- HCOOH on Mo(110) with 3.6 preadsorbed PF<sub>3</sub> per nm², in-plane cell area 1.12 nm²: r2SCAN+rVV10//rev-vdW-DF2 (remark: the same calculation in rev-vdW-DF2 missed its lab check on clean surfaces) adsorption energy E<sub>ads</sub> (negative = bound) -2.09 eV, ΔE<sub>ads</sub> relative to the clean surface (positive = weaker adsorption) -0.15 eV
- RhF3 adsorbed on Al/Rh-terminated RhAl(110) precovered with 7.9 C per nm², 1.01 nm² cell: r2SCAN+rVV10//rev-vdW-DF2 (remark: the same calculation in rev-vdW-DF2 missed its lab check on clean surfaces; the surface itself rearranges; a bond is so stretched that an adsorbate may be little more than its pieces; the layer rearranges into a lower form than its reference; an adsorbed state may be short-lived; may include a further rebuilding of the surface; the layer is metastable) adsorption energy E<sub>ads</sub> (negative = bound) -9.05 eV
- N<sub>2</sub> on Ir(111) at an initial Cp coverage of 1.9 nm⁻², in-plane cell area 1.61 nm²: r2SCAN+rVV10//rev-vdW-DF2 (remark: the same calculation in rev-vdW-DF2 missed its lab check on clean surfaces; the layer has a lower arrangement that the search missed) adsorption energy E<sub>ads</sub> (negative = bound) -0.77 eV
- GaMe3 adsorbed on amorphous Ta2O5 with 4.7 OH per nm², undissociated, 0.79 molecules/nm²: ωB97M-V//r2SCAN+rVV10 (remark: not checked against measurements; one small patch, and a learned potential made the glass; the surface is metastable, as it has a lower form) adsorption energy (negative if bound) -1.18 eV
- Ru(CH2CHCHCH2)(PhEt) adsorbed on Ru(0001) precovered with 7.5 NH per nm², 1.59 nm² cell, PhEt: ethylbenzene: RPBE//rev-vdW-DF2 (remark: the same calculation in rev-vdW-DF2 missed its lab check on clean surfaces; an adsorbate's ring lies on the surface, and has nearly left its metal; the layer has a lower arrangement that the search missed) adsorption energy E<sub>ads</sub> (negative = bound) 1.97 eV
- NH2 adsorbed on hydroxylated monoclinic ZrO2(001), with 7.5 bridging OH per nm², coverage 0.93 per nm², intact: HSE06-D3//r2SCAN+rVV10 (remark: not checked against measurements) adsorption energy (negative if bound) -0.90 eV
- Ni/Si-terminated NiSi(111) precovered with 1.9 (EtCp) per nm², with SiH<sub>4</sub> adsorbed, in-plane cell area 1.54 nm²: RPBE//rev-vdW-DF2 (remark: the same calculation in rev-vdW-DF2 missed its lab check on clean surfaces; an adsorbed state may be short-lived) adsorption energy E<sub>ads</sub> (negative = bound) 0.12 eV
- adsorbed AlH<sub>2</sub>(acac) on the mixed Al/Ru-terminated RuAl(110) surface, acac: acetylacetonate: rev-vdW-DF2 (remark: this method missed its lab check) adsorption energy E<sub>ads</sub> (negative = bound) -3.76 eV, formation energy referenced to solid Al and gas-phase CH<sub>4</sub>, H<sub>2</sub>O and H<sub>2</sub> 0.47 eV